Calculated properties

When ordered Ge0.375Si0.625 (R3m, #160) is calculated with PBEsol, the ΔH_f is 0.01 eV atom⁻¹.
When In1 P1 S2 Se2 (P1, #1) is calculated with PET-OMAD-S (machine-learned potential), the ΔH_f is -0.31 eV atom⁻¹.
When Cr2 Mo1 N4 V1 (P3m1, #156) is calculated with LDA, the ΔH_f is -1.03 eV atom⁻¹.
We ran r2SCAN on Pb1 S2 (I4/mcm, #140) and found that its ΔH_f is -0.43 eV atom⁻¹.